First-principles data

hexagonal NbAu2 (11-20) covered by cubic Fe (110)
functional: r2SCAN+rVV10
work of separation: 4.59 J/m²
shortest distance across: 2.64 Å
contact potential: -0.02 eV

cubic BaO (100) covered by tetragonal SrNb4O6 (001)
functional: r2SCAN+rVV10
remark: this method failed a lab check: work of separation
work of separation: 1.26 J/m²

P4/nmm BaHCl(101) on P-4m2 Ga2AsP(100) [zincblende (110)]
functional: r2SCAN+rVV10
work of separation: 0.69 J/m²
shortest distance across: 1.69 Å
interface dipole: -1.51 eV

Pm-3m K3OI(100) on I4/mmm Ca4Bi2O(001)
functional: r2SCAN+rVV10
work of separation: 0.93 J/m²
shortest distance across: 2.18 Å
interface dipole: -3.12 eV